Calculated properties

Crystal; Symmetry; Theory; Result
orthorhombic Fe₂Pd₃Pt; Cmmm, orthorhombic; r2SCAN; "electrons per atom (filled shells, Fe 3d) 6.4; band centre from the Fermi level (filled shells, Fe 3d) -3.62 eV; electrons per atom (filled shells, Pd 4d) 9.3; band centre from the Fermi level (filled shells, Pd 4d) -3.28 eV; electrons per atom (filled shells, Pt 5d) 9.1; band centre from the Fermi level (filled shells, Pt 5d) -3.33 eV"
orthorhombic LiAgCu₂O₂; Ibam, orthorhombic; HSE06; calculated band gap 2.14 eV